DFT results

- CaTiO3 (space group R-3), S_O defect, 1 out of 24: vdW-DF-C09 calculated width of the largest electronic gap close to E_F 2.948 eV, calculated electronic gap between occupied and empty levels 2.948 eV [experiment: undoped CaTiO3 (perovskite, Pnma): band gap = 3.49 eV (commercial sample)]
- RhPd3 (space group Pm-3m), neutral C_i defect, supercell of 32 atoms: hybrid DFT (HSE06) D(E) averaged from about 0.4 eV below to about 0.4 eV above E_F 1.007 states/eV per atom
- Ba3Cu2Si4 (space group C2/m): PET-OMat-S (machine-learned potential) incompressibility 50 GPa
- LiSnBr3 (space group R3c), (11-20) surface, 7.2 Å film: DFT (r2SCAN) conduction band minimum below the vacuum level 3.0 eV